TASK predicts that a near-interface oxygen interstitial in a-Al$_{2}$O$_{3}$/bixbyite-In$_{2}$O$_{3}$(001) (2.7 Å into the amorphous Al2O3 from interface 2, bonded to 1 Al + 1 In + 1 O at charge +2, bonded to 2 Al + 2 In at charge -2) (remark: one site in one model; a metastable level in HSE06; the glass itself may hold the carrier; not converged with the cell's size; its depth differs with its charge; the same calculation in HSE06 missed its lab check) has a transition level above valence band of bixbyite In2O3 (+2/+1) of 0.70 eV.